compound	case	method	remark	segregation energy from the film's middle (negative if favorable) [eV per Ga]
unsupported (100) nanosheet comprising 6 cationic layers of orthorhombic Pca21-ZrO$_{2}$	polar c direction, nothing adsorbed, each 51 Å² 1×2 cell with 1 O vacancy and 2 Ga in place of Zr, Ga in the top cation plane	r²SCAN on r²SCAN+rVV10 geometries	the same calculation in r2SCAN+rVV10 missed its lab check; the doped film is only metastable; the doped film is only metastable with the dopants in the middle	-1.105